Simulation summary

compound & symmetry & system & method & remark & result & measured \\
\hline
Pd2Cu3Zn4In & P4/mmm & - & r²SCAN & - & heat of formation -0.27 eV atom⁻¹ & - \\
Cu2 Ge1 Se4 Sr1 & Ama2 & - & r²SCAN & - & V/N 23.9 Å3/atom & - \\
As1 K1 Se2 & Ama2 & - & r²SCAN & - & heat of formation -0.70 eV atom⁻¹ & - \\
lithium cobalt oxide & P6$_{3}$/mmc & - & r²SCAN+U & - & computed minimum direct band gap 2.85 eV & - \\
Ag1 Hg2 In1 Te4 & I$\bar{4}$2m & - & HSE & - & computed minimum direct band gap 0.48 eV & - \\
Al1 Be2 Li1 Te4 & I$\bar{4}$ & carriers: holes & PBEsol, with the gap widened to HSE06's & - & high-frequency dielectric constant with the band gap corrected to the HSE06 value 6.4; static relative permittivity ε$_{r}$ with the bandgap opened to match HSE06 8.1 & - \\
delta′-niobium nitride & P6$_{3}$/mmc & - & r²SCAN & - & computed band gap 0.00 eV & NbN (phase not stated): band gap = 0 eV (a metal, no gap) \\
anti-CdCl2-type cesium oxide & - & - & r²SCAN & - & electronic dielectric permittivity ε$_{el}$ (r2SCAN meta-GGA) 4.10 & - \\
PdBrF & P2/c & - & optB86b-vdW & - & heat of formation -0.73 eV atom⁻¹ & - \\
Cl5 Hg4 Zr1 & Cmmm & wavelength: 633, thickness: 10 & r²SCAN+rVV10 & - & minimum plasma energy over polarizations 0.15 eV; width of the transparency window above the lowest plasmon 0.00 eV; optical reflectivity at a wavelength of 633 nm 43 %; localised surface plasmon Q factor (−ε$_{1}$/ε$_{2}$) for 633 nm light 0.00; lightness L* 71; a* (+ red, − green) -5 & - \\
LiIn2Te3I & Cm & - & r²SCAN & - & high-frequency dielectric constant 6.36 & - \\
eta-Cu2In & P63/mmc & - & r²SCAN+rVV10 & - & photon-energy span of the hyperbolic band 0.00 eV; chroma √(a*² + b*²) 3; lightness L* 86; a* (+ red, − green) -3; color coordinate b* -1; minimum plasma energy over polarizations 6.80 eV & - \\
La2ThBe3Si3 & P63/mmc & - & PBEsol, at 300 K with vibrations & - & atomic volume at room temperature with phonon contributions (PBEsol) 19.53 Å3/atom & - \\
VSbO4 & C2/c & - & r²SCAN & without LO-TO splitting & maximum zone-center phonon frequency (no LO-TO splitting) 950 cm⁻¹ & - \\
Ga1 I1 S1 & Pca2$_{1}$ & - & HSE06+D3 & - & computed minimum direct band gap 3.26 eV; mass density 4.35 g/cc; energy above the lowest-energy combination of other phases -15 meV/atom & Ga1 I1 S1 (phase not stated): density = 3.74 g/cm³ \\
Ga2 Pb1 Te4 & I$\bar{4}$ & - & r²SCAN+rVV10 & - & mass density 6.11 g/cc; energy above the lowest-energy combination of other phases 61 meV/atom; cohesive energy per atom 3.09 eV atom⁻¹ & - \\
C1 S3 Sc4 & R$\bar{3}$m & - & GGA-PBEsol & - & electron-phonon resistivity at 300 K 29.6 μΩ·cm & - \\
S3 Sr2 Th1 & C2/m & wavelength: 633, thickness: 200 & PBEsol, for the best-conducting or the mean polarisation & above a zero of ε1 at 1.88 eV that is too damped to count & ħω_p of the lowest plasmon (most conductive polarisation or polarisation average) 12.10 eV & - \\
H1 I2 Sc1 & R3m & - & DD-r²SCANH with spin-orbit coupling & - & smallest vertical gap relative to the band gap E$_{g}$, both from DD-r2SCANH 0.29 eV & - \\
Mg5 P4 Sr1 & P$\bar{3}$m1 & - & HSE & - & computed band gap 1.89 eV & - \\
Cu2 K4 Te5 & Imm2 & compare: mixture & RPBE against the same mixture & - & RPBE formation energy with respect to the mixture of competing phases 30 meV/atom & - \\
C1 F2 N2 Sr2 & P$\bar{3}$m1 & - & HSE & - & computed band gap 5.05 eV & - \\
Ra2LaTaO6 & C2/m & temperature: 300 & r²SCAN & - & four-phonon (4ph) share of scattering among the phonons responsible for heat transport at room temperature from the Peierls–Boltzmann equation in r2SCAN 27 %; phonon mean free path at 50% cumulative lattice thermal conductivity at room temperature (BTE, r2SCAN) 1.2 nm & - \\
Re2C & P63/mmc & - & r²SCAN+rVV10 & - & ω$_{p}$,max 8.12 eV; ratio of the highest to the intermediate plasma energy ħω_p 1.6 & - \\
Ag1 Cs1 I2 & Cmc2$_{1}$ & - & at 0 K, r²SCAN & - & largest component of the clamped Pockels tensor 3.38 pm/V; max. n³r^S 24.5 pm/V; maximum clamped EO figure of merit n³r/ε$_{r}$ (ε$_{r}$ in the field direction) 2.05 pm/V & - \\
H1 K1 Se1 & R3m & - & r²SCAN+rVV10, without spin-orbit coupling & - & CBM effective mass 0.35 m_0 & - \\
Hg2 Pb5 Pd4 Se5 & P4/mmm & - & r²SCAN & - & rms Fermi velocity 4.35 10⁵ m/s; intermediate plasma frequency ω$_{p}$ normalized to the smallest ω$_{p}$ 1.3 & - \\
Bi2 Ge1 O5 & Cmc2$_{1}$ & - & r²SCAN & - & net magnetic moment μ 0.00 Bohr magnetons per atom & - \\
silver tetraiodozincate & Pmn2$_{1}$ & - & r²SCAN+rVV10 & - & CBM effective mass 0.26 m_0 & - \\
Al1 O5 Re1 & Cc & - & HSE & - & computed band gap 3.58 eV & - \\
Be1 Si1 Zr1 & P6$_{3}$/mmc & - & linear response in r²SCAN & - & e-ph coupling parameter λ from the r²SCAN meta-GGA 0.10 & - \\
Ge2 Y2 Zn1 & P4/mbm & - & PBEsol, quasi-harmonic to first order & - & PBEsol coefficient of linear thermal expansion (CLTE) at room temperature, averaged over the three axes 14.9 ×10⁻⁶ K⁻¹; linear thermal expansivity α averaged from 300 K to 1000 K using the PBEsol functional 15.3 ×10⁻⁶ K⁻¹; PBEsol Grüneisen parameter γ at room temperature 1.88; thermal pressure coefficient αK_T at room temperature (PBEsol) 3.67 MPa/K & - \\